Calculated properties

We ran DFT (PBE) on CuPt-ordered Ga0.5Al0.5As [R3m] (uniaxial [0001] strain of -0.75%) and found that its effective mass of electrons is 0.05 m_e.

We ran LDA (VWN) on hexagonal BN (under biaxial strain of +2.4% in the (0001) plane) and found that its effective mass of electrons is 0.51 m_e.

We ran AM05 on Al2GeSiO7 [Cm] and found that its effective mass of electrons is 0.45 m_e.

We ran DFT (PBE) on InGaY2N4 [R3m] (in the Y2ScInN4 lattice) and found that its effective mass of electrons is 0.31 m_e.

We ran DFT (PBEsol) on Be2CdN2 [P-3m1] (in the MgBe2N2 lattice) and found that its effective mass of electrons is 0.52 m_e.

We ran rev-vdW-DF2 on Al2B2N3As [Pmm2] (at 4 GPa) and found that its effective mass of electrons is 0.24 m_e.

We ran PBE+D3(BJ) on InB5N6 [Amm2] (remark: doubtful: the gap is so narrow that the bands may be inverted) and found that its effective mass of electrons is 0.69 m_e.

When GaN (under biaxial strain of +3% in the (0001) plane) is calculated with GLLB-SC, the effective mass of electrons is 0.17 m_e. As measured, unstrained GaN (P63mc) has an electron mass of 0.2 m_e.

We ran LAK on c-ZrO2 and found that its effective mass of electrons is 0.92 m_e.

We ran revTPSS on NaBr2F [P4/mmm] and found that its effective mass of electrons is 0.37 m_e.

When Zn3SSeTe [P3m1] is calculated with PW91, the effective mass of electrons is 0.09 m_e.

When Al4P3As [Amm2] is calculated with AM05, the effective mass of electrons is 0.30 m_e.

We ran DFT (PBE) on Al4Ba2AsP3 [P21] and found that its effective mass of electrons is 0.51 m_e.

When Ga4I7 [R-3m] is calculated with DFT (r2SCAN), the effective mass of electrons is 0.42 m_e.

We ran DFT (r2SCAN) on KH2PO3Te [Cm] and found that its effective mass of electrons is 0.68 m_e.

When beta-InSe [P63/mmc] is calculated with PBE+D3 (remark: doubtful: the gap is so narrow that the bands may be inverted), the effective mass of electrons is 0.06 m_e. Measurements on InSe (phase not stated) find an electron mass of 0.143 m_e.

We ran rSCAN on Sc2MgO4 [I4/mmm] and found that its effective mass of electrons is 0.83 m_e.

When Al4ZnMgO8 [Cm] is calculated with PBE+D3, the effective mass of electrons is 0.36 m_e.

We ran r2SCAN+D3(BJ) on wurtzite CdTe [P63mc] and found that its effective mass of electrons is 0.10 m_e. In experiments on CdTe (zincblende, F-43m), the electron mass is 0.11 m_e (300 K).

When AlLaO3 [I4/mcm] ([110], [001] shear strain component = +3%) is calculated with DFT (PBEsol), the effective mass of electrons is 0.65 m_e.

When MgBaSeTe [R3m] is calculated with optB86b-vdW (remark: doubtful), the effective mass of electrons is 0.17 m_e.

We ran DFT (r2SCAN) on cubic perovskite CaHfO3 [Pm-3m] and found that its effective mass of electrons is 0.52 m_e.

When PbCs2Se3 [C2/m] (1.5 GPa) is calculated with WC (remark: doubtful: the gap is so narrow that the bands may be inverted), the effective mass of electrons is 0.55 m_e.

When Cd4Mg2S3Se3 [P3m1] (2 GPa) is calculated with DFT (r2SCAN), the effective mass of electrons is 0.18 m_e.